Calculated properties

tetragonal AgPrSb₂(101) (No. 129), film 4.0 angstroms in thickness by PBEsol (remark: doubtful) → N(E) within ~0.2 eV of EF 2.160 states/eV per atom
orthorhombic CuAu₅(010) (No. 65), film 12.2 angstroms in thickness by HSE12s (remark: doubtful) → N(E) within ~0.2 eV of EF 0.211 states/eV per atom
BaZn2Al (R3m) by sX-LDA → N(E) within ~0.2 eV of EF 0.630 states/eV per atom, Fermi velocity averaged over the Fermi surface 4.752 10⁵ m/s
Y2Ag2Sn (P4/mbm) by rev-vdW-DF2 → N(E) within ~0.2 eV of EF 0.601 states/eV per atom
rhombohedral Zr₃N₂ (No. 167) by optB88-vdW → N(E) within ~0.2 eV of EF 0.448 states/eV per atom
tetragonal Cr₃Si₄(110) (No. 139), film 4.3 angstroms in thickness by LDA → N(E) within ~0.2 eV of EF 0.989 states/eV per atom, highest spin moment of any atom 0.000 μ_B
hexagonal GaMg₂(101̄0) (No. 189), film 14.0 angstroms in thickness by PBEsol+D3(BJ) → N(E) within ~0.2 eV of EF 0.382 states/eV per atom
hexagonal Sc₃YMg₃(0001) (No. 176), film 5.2 angstroms in thickness by PBEsol → N(E) within ~0.2 eV of EF 2.084 states/eV per atom
Mn3FeNi2 (P4/mmm), (110) surface, 4.0 Å film by HSE06 → N(E) within ~0.2 eV of EF 0.319 states/eV per atom, spin polarization near EF -19.20 %, highest spin moment of any atom 4.105 μ_B
orthorhombic Al₂Ti(010) (No. 59), film 9.4 angstroms in thickness by WC → N(E) within ~0.2 eV of EF 0.824 states/eV per atom
rhombohedral Zn₆Ti(0001) (No. 166), film 6.9 angstroms in thickness by BEEF-vdW → N(E) within ~0.2 eV of EF 0.613 states/eV per atom
tetragonal ZnCu₄La₅(101) (No. 123), film 7.1 angstroms in thickness by r2SCAN (remark: doubtful) → N(E) within ~0.2 eV of EF 1.004 states/eV per atom